## Pt<sub>3</sub>Pd<sub>2</sub>Cu in No. 164
EAM (force field) results
min. optical phonon freq. at Γ (imag. as negative): 39.96 cm^-1

## La<sub>8</sub>As<sub>2</sub>Sb<sub>2</sub>SeS<sub>3</sub> in No. 12
PET-OMat-S (machine-learned potential) results
min. optical phonon freq. at Γ (imag. as negative): 65.97 cm^-1

## FePd<sub>2</sub>Au in No. 166
EAM (force field) results
min. optical phonon freq. at Γ (imag. as negative): 53.62 cm^-1

## GaAlSb<sub>2</sub> in No. 8
MACE-MPA-0 (machine-learned potential) results
min. optical phonon freq. at Γ (imag. as negative): 48.14 cm^-1

## Sr2NiPt3Si4 in P-4m2
GGA-PBEsol results
min. optical phonon freq. at Γ (imag. as negative): 63.36 cm^-1

## Hf<sub>2</sub>FeZn in No. 123
GGA-PBEsol results
min. optical phonon freq. at Γ (imag. as negative): 82.83 cm^-1

## C6H22Br4N2Sn in P-1
r²SCAN+D3(BJ) results
min. optical phonon freq. at Γ (imag. as negative): 36.54 cm^-1

## Ti<sub>4</sub>WIn<sub>3</sub> in No. 123
MACE-MPA-0 (machine-learned potential) results
min. optical phonon freq. at Γ (imag. as negative): 63.49 cm^-1

## CrRh<sub>12</sub>Zn<sub>3</sub> in No. 123
PET-OMat-S (machine-learned potential) results
min. optical phonon freq. at Γ (imag. as negative): 64.10 cm^-1

## In<sub>2</sub>CF<sub>2</sub> in No. 164
GGA-PBEsol results
min. optical phonon freq. at Γ (imag. as negative): 112.1 cm^-1

## La<sub>3</sub>Al<sub>2</sub>In<sub>4</sub> in No. 12
PET-OMAD-S (machine-learned potential) results
min. optical phonon freq. at Γ (imag. as negative): 21.37 cm^-1

## V<sub>2</sub>PdAsS<sub>4</sub> in No. 149
PET-MAD-S 1.6 (machine-learned potential) results
min. optical phonon freq. at Γ (imag. as negative): -113.5 cm^-1

## Zn2GeO4 in R-3
B3LYP results
min. optical phonon freq. at Γ (imag. as negative): 70.02 cm^-1

## Co<sub>3</sub>Al<sub>2</sub>B<sub>2</sub> in No. 65
MACE-MPA-0 (machine-learned potential) results
min. optical phonon freq. at Γ (imag. as negative): 105.6 cm^-1

## Ru4Cu2NiAl7 in C2/m
PET-OMat-S (machine-learned potential) results
min. optical phonon freq. at Γ (imag. as negative): 122.4 cm^-1

## Ag<sub>2</sub>HgSiS<sub>3</sub>Se in No. 8
MACE-MPA-0 (machine-learned potential) results
min. optical phonon freq. at Γ (imag. as negative): 20.69 cm^-1

## GaAl<sub>3</sub>B<sub>2</sub>N<sub>6</sub> in No. 156
PET-OMat-S (machine-learned potential) results
min. optical phonon freq. at Γ (imag. as negative): 101.6 cm^-1

## Sc2AsSb in R-3m
GGA-PBEsol results
min. optical phonon freq. at Γ (imag. as negative): 140.8 cm^-1

## ZnPbSSe in R3m
GGA-PBEsol results
min. optical phonon freq. at Γ (imag. as negative): 62.03 cm^-1

## Ti<sub>2</sub>ZrC in No. 194
r²SCAN results
min. optical phonon freq. at Γ (imag. as negative): 27.15 cm^-1

## MnRuSi4 in P4/mmm
MACE-MPA-0 (machine-learned potential) results
min. optical phonon freq. at Γ (imag. as negative): 94.87 cm^-1

## Nb<sub>4</sub>PbGaC<sub>2</sub> in No. 187
PET-MAD-S 1.6 (machine-learned potential) results
min. optical phonon freq. at Γ (imag. as negative): 54.37 cm^-1

## SrCa<sub>3</sub>Ag<sub>4</sub> in No. 156
GGA-PBEsol results
min. optical phonon freq. at Γ (imag. as negative): 27.72 cm^-1

## Mn<sub>5</sub>Co in No. 38
PET-OMat-S (machine-learned potential) results
min. optical phonon freq. at Γ (imag. as negative): 141.0 cm^-1